{"compound": "Ti4CrC2N3", "space_group": "No. 160", "method": "GGA-PBEsol", "atomic volume [Å³/atom]": 9.4}
{"compound": "hafnium niobium tin sulfide (HfNbSnS6)", "space_group": "No. 146", "method": "r2SCAN+rVV10", "atomic volume [Å³/atom]": 22.2}
{"compound": "In3Ga4Sb3As4", "space_group": "R3m", "system": "at 4.5 GPa", "method": "r²SCAN", "atomic volume [Å³/atom]": 26.0}
{"compound": "calcium lead chloride (Ca2PbCl6)", "space_group": "No. 162", "system": "P-31m ordering, 33% unlike pairs", "method": "PET-OMAD-S+D3(BJ) (machine-learned potential)", "atomic volume [Å³/atom]": 26.8}